First-principles data

vdW-DF-cx predicts that trigonal LaRhI (space group P-3m1, no. 164) has a V/N of 31.0 Å³/atom.